First-principles data

r2SCAN meta-GGA gives the Ta_Mo + C_i defect complex in Mo (Im-3m, no. 229) (108-site supercell, 2.22 Å apart, sharing 4 host neighbours, C beside 5 Mo) a shortest C-Mo interatomic distance of 1.95 Å.